DFT results

RPBE gives NaTl-type LiIn an energy of formation of -0.25 eV/atom.

B3LYP gives corundum-type chromia (remark: of the electrons alone, at long wavelengths) a refractive index of 2.34 and a birefringence of 0.0414. As measured, it has a refractive index of 2.5 (eskolaite, approximate value).